* PdGaSb in P42/mmc: r2SCAN Bader volume averaged over Pd sites 20.1 Å3, Bader volume averaged over Ga sites 17.7 Å3, Bader volume averaged over Sb sites 24.3 Å3
* Sc5SnBi4 in I4/m: r2SCAN+rVV10 Bader volume averaged over Sc sites 12.8 Å3, Bader volume averaged over Sn sites 39.4 Å3, Bader volume averaged over Bi sites 40.4 Å3
* Y4IrAu3 in P4/mmm: r2SCAN Bader volume averaged over Y sites 15.1 Å3, Bader volume averaged over Ir sites 28.7 Å3, Bader volume averaged over Au sites 29.6 Å3
* Cs2Hg2NiBr8 in P-1: r2SCAN+U+rVV10 Bader volume averaged over Cs sites 36.0 Å3, Bader volume averaged over Hg sites 24.9 Å3, Bader volume averaged over Ni sites 13.9 Å3, Bader volume averaged over Br sites 37.1 Å3
* LuOsB2 in Pnma: r2SCAN Bader volume averaged over Lu sites 12.4 Å3, Bader volume averaged over Os sites 17.9 Å3, Bader volume averaged over B sites 8.6 Å3
* Ag2IBr in I-42d: r2SCAN+rVV10 Bader volume averaged over Ag sites 25.2 Å3, Bader volume averaged over I sites 43.2 Å3, Bader volume averaged over Br sites 34.6 Å3
* K2NaAlSb2 in Ibam: r2SCAN+rVV10 Bader volume averaged over K sites 24.7 Å3, Bader volume averaged over Na sites 10.3 Å3, Bader volume averaged over Al sites 11.4 Å3, Bader volume averaged over Sb sites 60.0 Å3
* Ba5In2Sb in I4/mcm: r2SCAN Bader volume averaged over Ba sites 36.1 Å3, Bader volume averaged over In sites 51.4 Å3, Bader volume averaged over Sb sites 63.4 Å3
* K4MnF6 in R-3c: r2SCAN+U Bader volume averaged over K sites 19.2 Å3, Bader volume averaged over Mn sites 9.6 Å3, Bader volume averaged over F sites 16.3 Å3
* CaMg14Cu in Amm2: r2SCAN Bader volume averaged over Ca sites 15.5 Å3, Bader volume averaged over Mg sites 21.1 Å3, Bader volume averaged over Cu sites 43.3 Å3
* YRh2Si in Cmcm: r2SCAN Bader volume averaged over Y sites 14.9 Å3, Bader volume averaged over Rh sites 21.6 Å3, Bader volume averaged over Si sites 12.0 Å3
* MgVP4O12 in C2/c: r2SCAN+U Bader volume averaged over Mg sites 4.7 Å3, Bader volume averaged over V sites 10.1 Å3, Bader volume averaged over P sites 2.8 Å3, Bader volume averaged over O sites 15.8 Å3
* Re3Se4Cl in P-1: r2SCAN+rVV10 Bader volume averaged over Re sites 14.1 Å3, Bader volume averaged over Se sites 26.6 Å3, Bader volume averaged over Cl sites 29.2 Å3
* YCr(BO3)2 in R-3: r2SCAN+U Bader volume averaged over Y sites 12.4 Å3, Bader volume averaged over Cr sites 7.7 Å3, Bader volume averaged over B sites 1.5 Å3, Bader volume averaged over O sites 13.1 Å3
* Co2PtSi2 in P4/mbm: r2SCAN Bader volume averaged over Co sites 10.7 Å3, Bader volume averaged over Pt sites 17.0 Å3, Bader volume averaged over Si sites 9.9 Å3
* MnPd2Au3 in Fddd: r2SCAN Bader volume averaged over Mn sites 11.2 Å3, Bader volume averaged over Pd sites 16.3 Å3, Bader volume averaged over Au sites 17.9 Å3